DFT results

r2SCAN+rVV10 predicts that a substrate-free ZrO₂ film 8 cation layers thick, cut parallel to the (210) plane of the antipolar Pbca crystal (indexed on a 10.1 × 5.3 × 5.1 Å cell, with 6 H2O taken up on each face per 74 Å² cell) (remark: not checked against measurements) has an avg. bond length (cation layer no. 1 from the surface, top/bottom avg.) of 2.149 angstrom, an avg. bond length (cation layer no. 2 from the surface, top/bottom avg.) of 2.148 angstrom, an avg. bond length (cation layer no. 3 from the surface, top/bottom avg.) of 2.151 angstrom and an avg. bond length (cation layer no. 4 from the surface, top/bottom avg.) of 2.151 angstrom.
r2SCAN+rVV10 gives an isolated slab of 6 cation layers cleaved from bulk rutile TiO₂ (P42/mnm) along the (100) plane (2×2 cell, with 1 × (O replaced by 2 Cl) on each face per 54 Å² cell) (remark: not checked against measurements) an avg. bond length (cation layer no. 1 from the surface, top/bottom avg.) of 1.936 angstrom, an avg. bond length (cation layer no. 2 from the surface, top/bottom avg.) of 1.938 angstrom and an avg. bond length (cation layer no. 3 from the surface, top/bottom avg.) of 1.945 angstrom.